First-principles data

| compound | case | method | remark | net charge of the molecule from Bader analysis [e] | maximum bond length in the molecule [Å] | displacement of the most displaced atom of the amorphous host [Å] | glass strain energy [eV] | residual deformation energy of the host after guest removal [eV] |
|---|---|---|---|---|---|---|---|---|
| SiO₂ (amorphous, densified) | one CH4 molecule, at one cell's bottleneck, in a ring of 8 Si and 8 O atoms, centred 1.65 Å from the nearest atom of the undisturbed glass, closest contact H to O 1.94 Å, at the transition state | r²SCAN+rVV10 | the glass is a bond-switching model | 0.00 | 1.087 | 1.08 | 1.25 | 0.08 |